First-principles data

| Formula | Space group | Case | Theory | Result |
|---|---|---|---|---|
| Ta7V3O20 | Cmmm | - | r2SCAN | theoretical E_gap 0.28 eV |
| TaGaAs (001) surface | P4/nmm, no. 129 | - | PBEsol | vacuum work function 4.94 eV |
| CsCo3O6 | P6_3/mcm, no. 193 | - | r2SCAN | mass per unit volume 4.69 g/cm3; ΔE vs. competing phases -15 meV per atom; cohesion energy 4.57 eV per atom |
| Al8Mo11ReN24 | Amm2 | rich: N | PBEsol | surface energy of the easiest face's energetically favored termination at the upper limit of the N chemical potential 1.65 J m-2; electron work function for the energetically most favorable surface orientation and termination in the nitrogen-rich limit 4.74 eV |
| Hf6C5Sb2 (0001) surface | R-3m, no. 166 | - | r2SCAN+rVV10 | surface energy γ 0.20 J m-2 |
| LiSi2BO6 (201) surface | C2, no. 5 | - | r2SCAN | surface energy γ 1.03 J m-2 |
| KLiY2Ge2S6 | P2_1/m, no. 11 | - | r2SCAN+rVV10 | B_0 31 GPa |
| Ca7Mn8Si17O48 | P1, no. 1 | point defect Va(Si) (q = 0), Si-rich limit | r2SCAN+U | energy of formation 1.66 eV |
| TaMo35N19 | Cm | - | r2SCAN | modulus of rigidity 149 GPa; E-modulus 388 GPa |
| B2SO6 | P2_1/c, no. 14 | - | r2SCAN+rVV10 | B_0 37 GPa |
| Pt3In5 | R-3m, no. 166 | point defect Va(Pt) (q = 0), Pt-rich limit | r2SCAN | energy of formation 1.39 eV |
| W35C36 | Cm, no. 8 | - | r2SCAN | modulus of rigidity 268 GPa; E-modulus 652 GPa |